First-principles data

vdW-DF predicts that AuI3Zn [C2/m, #12] has an electron band mass of 0.18 mₑ.

r²SCAN+SOC gives Cd2SeTe [P-4m2, #115] an electron band mass of 0.08 mₑ.